DFT results

Compound, Space group, System, Method, E_form [eV atom⁻¹]
BaMnO2, P3_121, -, r²SCANh, -2.46
ClF3GePb, P2_13, -, r²SCAN+rVV10, -2.15
O8P2PbZn2, P2_1/c, -, r²SCAN, -2.13
Cs2Hf2O6Pb, R3, -, r²SCAN, -2.70
Al2As4CdTi, I-4, -, r²SCAN, -0.47
Ca7O27Ta8, R3m, -, HSE06, -3.07
CsLuN6Sc2Zr2, P6_3/mmc, -, r²SCAN, -1.77
Al2Ga4O9, C2/m, -, HSE06, -2.34
Cd16Te, P3, NM calculation, r²SCAN+rVV10, -0.01
Cu35Ge4Ni, Pmm2, -, PBEsol, -0.01
Cl9Cu2H4Li2Mg2P, P1, -, r²SCAN, -1.24
Ge2Re2W5, I4/mmm, -, r²SCAN, 0.10
Hf3In2N2, R-3m, -, r²SCAN, -1.11
Ag15CuBe8Ge8O32, C2, -, HSE06, -1.37
ScAl7O12, R-3, -, r²SCAN, -3.34
CuRbS4Sm2, Cmcm, -, r²SCAN, -1.91